DFT results

As2O3 (space group P21); r2SCAN+rVV10; hole density-of-states effective mass 2.1 m0; valence band effective density of states Nv at 300 K 7.6e+19 per cm³; valence-band separation Ev1 − Ev2 0.11 eV
Tl2SrSe2O6 (space group C2/m); r2SCAN+rVV10; hole density-of-states effective mass 2.2 m0; valence band effective density of states Nv at 300 K 8e+19 per cm³; valence-band separation Ev1 − Ev2 0.28 eV
PbC4NH5S2 (space group P-1); r²SCAN; hole density-of-states effective mass 1.9 m0; valence band effective density of states Nv at 300 K 6.8e+19 per cm³; valence-band separation Ev1 − Ev2 0.71 eV
Sn2GeF8 (space group C2/m); r2SCAN+rVV10; hole density-of-states effective mass 7.7 m0; valence band effective density of states Nv at 300 K 5.3e+20 per cm³; valence-band separation Ev1 − Ev2 0.29 eV
AuTlCl2F2 (space group C2/c); r2SCAN+rVV10; hole density-of-states effective mass 2.8 m0; valence band effective density of states Nv at 300 K 1.2e+20 per cm³; valence-band separation Ev1 − Ev2 0.16 eV
C18H26Lu2N2O20 (space group P-1); r2SCAN+rVV10; hole density-of-states effective mass 13 m0; valence band effective density of states Nv at 300 K 1.2e+21 per cm³; valence-band separation Ev1 − Ev2 0.00 eV
FeZrCl6 (space group C2/c); r2SCAN+U+rVV10; hole density-of-states effective mass 14 m0; valence band effective density of states Nv at 300 K 1.4e+21 per cm³; ΔE to next VB (same spin) 0.70 eV
NaGeCl3 (space group P21/c); r2SCAN+rVV10; hole density-of-states effective mass 3.3 m0; valence band effective density of states Nv at 300 K 1.5e+20 per cm³; valence-band separation Ev1 − Ev2 0.00 eV